In7GaPAs7 [P1], neutral In vacancy (site 3 of 7), 32-atom cell
functional: HSE06
remark: doubtful
total magnetic moment per cell: 0.500 μB
maximum local spin moment: 0.277 μB

tetragonal Ba2ZnN2 [I4/mmm], neutral interstitial O atom (O_i), 25 atoms/cell
functional: LDA
total magnetic moment per cell: 1.903 μB
maximum local spin moment: 0.308 μB

Rb2Mg3GeP4 [C222], S substituting for P, 1 in 16
functional: mTASK
total magnetic moment per cell: 1 μB
maximum local spin moment: 0.289 μB

triclinic AgIn2Te3I [P1], neutral Te antisite on the I site (Te_I), 28 atoms/cell
functional: r²SCAN
total magnetic moment per cell: 1 μB
maximum local spin moment: 0.360 μB